First-principles data

With r2SCAN+rVV10, we obtain for a surface Al atom (bonded to 6 Ru and 3 Al, and to 2 O and Ru of the adsorbate; 0.1 Å below the adsorbate-free surface's top heavy atom; one of 2 alike) beside intact adsorbed RuO4 on bare RuAl(110) surface (surface concentration Γ = 1.00 nm⁻²) (remark: partly dissociated, with a bond stretched by over 18%; at best metastable, as a reacted form is lower) an aluminum–ruthenium bond distance to the adsorbate of 2.34 Å.